{"compound": "tetragonal molybdenum monoboride", "method": "LAK", "remark": "not checked against measurements", "ballistic conductance per unit area across the (001) plane [×10¹⁵ S/m²]": 0.582, "ballistic conductance per unit area across the (100) plane [×10¹⁵ S/m²]": 0.784, "ballistic conductance per unit area across the (110) plane [×10¹⁵ S/m²]": 0.765, "ballistic conductance per unit area across the (101) plane [×10¹⁵ S/m²]": 0.780, "ballistic conductance per unit area across the (111) plane [×10¹⁵ S/m²]": 0.762, "orientation-averaged ballistic conductance per unit area [×10¹⁵ S/m²]": 0.722}
{"compound": "LuAlSi", "space_group": "Cmcm, #63", "method": "RPBE", "remark": "not checked against measurements", "ballistic conductance per unit area across the (111) plane [×10¹⁵ S/m²]": 0.452, "orientation-averaged ballistic conductance per unit area [×10¹⁵ S/m²]": 0.400}
{"compound": "LuCu2", "space_group": "Imma", "method": "HSE06", "remark": "not checked against measurements", "ballistic conductance per unit area across the (111) plane [×10¹⁵ S/m²]": 0.729, "orientation-averaged ballistic conductance per unit area [×10¹⁵ S/m²]": 0.656}